(110) ZrPd$_{2}$Cd surface (Fm$\bar{3}$m, no. 225) by r2SCAN => work function 4.13 eV
YHg (Pm-3m), (111) surface by r2SCAN => work function 3.42 eV
(010) ZrMoSi surface (Pnma, no. 62) by r2SCAN => work function 3.81 eV
(0001) LuPtP surface (P$\bar{6}$m2, no. 187) by r2SCAN => work function 2.50 eV
(0001) C14 YOs$_{2}$ surface (P6$_{3}$/mmc, no. 194) by r2SCAN => work function 2.65 eV
(110) Y$_{3}$Al surface (Pm$\bar{3}$m, no. 221) by r2SCAN => work function 2.72 eV
molybdenum (Mo) (Im$\bar{3}$m, no. 229), (211) face by r2SCAN => work function 4.09 eV; vs measured: work function = 4.6 eV (bcc, single crystal, (211) face, clean surface, relative to the tip's average work function, probe-hole field emission microscopy)
(110) cubic rhenium trioxide surface by PBE => work function 6.41 eV; vs measured: ReO3 (Pm-3m): work function = 6.75 eV (film, polycrystalline)
(100) Au$_{3}$Al surface (Pm$\bar{3}$m, no. 221) by r2SCAN => work function 4.96 eV
ScMgTl (Cmmm), (131) surface by r2SCAN => work function 3.91 eV
(10$\bar{1}$0) Zr$_{6}$CoTl$_{2}$ surface (P$\bar{6}$2m, no. 189) by r2SCAN => work function 3.96 eV
ScTiRh2 (Fm-3m), (110) surface by r2SCAN => work function 4.11 eV
sudburyite (palladium antimonide), (10$\bar{1}$0) face by r2SCAN => work function 4.68 eV
(110) C11b molybdenum disilicide surface by r2SCAN => work function 4.09 eV; vs measured: MoSi2 (I4/mmm): work function = 4.73 eV
(100) ZrNbC$_{2}$ surface (I4$_{1}$/amd, no. 141) by r2SCAN => work function 3.34 eV
(112) YIr$_{2}$B$_{2}$C surface (I4/mmm, no. 139) by r2SCAN => work function 4.52 eV
(100) rock-salt yttrium monotelluride surface (Fm$\bar{3}$m, no. 225) by PBE => work function 3.23 eV
(011) LaMgAl surface (Imma, no. 74) by r2SCAN => work function 2.88 eV
(100) Heusler AgAuZn$_{2}$ surface by r2SCAN => work function 4.26 eV
(221) La$_{3}$Mg surface (Pm$\bar{3}$m, no. 221) by r2SCAN => work function 2.98 eV
(110) ScHfCu$_{2}$ surface (Fm$\bar{3}$m, no. 225) by r2SCAN => work function 3.81 eV
B2 ScIr (Pm-3m), (110) surface by r2SCAN => work function 4.18 eV
(110) ScOs surface (Pm$\bar{3}$m, no. 221) by r2SCAN => work function 3.80 eV
(211) tetragonal dimolybdenum boride surface by r2SCAN => work function 4.69 eV
(0001) ThTc$_{2}$ surface (P6$_{3}$/mmc, no. 194) by r2SCAN => work function 2.65 eV
(310) YHf$_{4}$C$_{5}$ surface (I4/m, no. 87) by r2SCAN => work function 4.19 eV
(0001) Pd$_{2}$ZnAl$_{2}$ surface (P$\bar{3}$m1, no. 164) by r2SCAN => work function 4.42 eV